Calculated properties

With r2SCAN+rVV10, we obtain for Rb2PtCl6 [Fm-3m] an EFG tensor eigenvalue Vzz for Rb of 0.00 ×10²¹ V/m², an EFG tensor eigenvalue Vzz for Pt of 0.00 ×10²¹ V/m², an EFG tensor eigenvalue Vzz for Cl of 26.9 ×10²¹ V/m², a Cl quadrupolar asymmetry parameter ηQ of 0.00, an abs(CQ) for Cl of 53.1 MHz and a Cl NQR frequency ν_NQR (highest line) of 26.5 MHz. With r2SCAN+rVV10, we obtain for Ca₂CdSb₂ [Pnma] an average Ca Bader charge of 1.41 e, an average Cd Bader charge of 0.09 e and an average Sb Bader charge of -1.46 e. With r2SCAN, we obtain for KNaPtP₂ [Cmcm] an electron effective mass mn* (density of states) of 0.32 m_e, a CB effective density of states at 300 K of 4.5e+18 per cm³, a CB1–CB2 separation of 0.90 eV, an effective mass (holes) of 0.40 m_e, a hole density-of-states effective mass of 1.6 m_e and an effective density of states in the valence band at 300 K of 5.1e+19 per cm³. With r2SCAN, we obtain for BaNiCuSi [P6₃mc] an unscreened plasma energy of the conduction electrons of 4.68 eV, a minimum principal-axis bare plasma energy ħω_p,min of 1.51 eV, a lowest bulk plasmon energy of 11.05 eV, a −ε1/ε2 at 633 nm of 0.35, a percentage of solar radiation absorbed by an opaque slab of 44 % and a luminous transmittance of a 10 nm thick film of 45 %. Calculations on SrMn2C2 [I4/mmm] with r2SCAN yield a formation energy from the elements of -0.1 eV/atom. With r2SCAN+U+rVV10, we obtain for MnHfF₆ [C2/m] an abs(CQ) for Hf of 1674 MHz and a Hf NQR frequency ν_NQR (highest line) of 330 MHz. With r2SCAN, we obtain for Y2Ni4RhGe3 [P-4m2] an average Y Bader charge of 1.76 e, an average Ni Bader charge of -0.43 e, an average Rh Bader charge of -0.66 e and an average Ge Bader charge of -0.38 e. Calculations on La₆Sb₃As₂P [C2/m] with r2SCAN+rVV10 yield a real dielectric function ε1(633 nm) of 7.5 and an absorptive part ε2 of the complex permittivity for 633 nm light of 8.3. With r2SCAN+U, we obtain for Sr₂FeAlO₆ [Fm-3m] a bulk modulus of 162 GPa. Calculations on V₄GeC₂P [P-6m2] with r2SCAN yield an unscreened plasma energy of the conduction electrons of 4.04 eV, a minimum principal-axis bare plasma energy ħω_p,min of 3.80 eV, a lowest bulk plasmon energy of 22.27 eV, a −ε1/ε2 at 633 nm of 0.02, a percentage of solar radiation absorbed by an opaque slab of 44 % and a luminous transmittance of a 10 nm thick film of 27 %. With r2SCAN, we obtain for Rh2MoAl [P4/mmm] a bulk modulus of 252 GPa. Calculations on NdBi2O4Br [P4/mmm] with r2SCAN yield a B/G of 1.88, a compressional wave velocity of 3.86 km s⁻¹, a speed of sound (transverse waves) of 2.15 km s⁻¹, an average sound velocity of 2.39 km s⁻¹, a T_Debye of 271 K and a κph,min of 0.66 W/(m·K).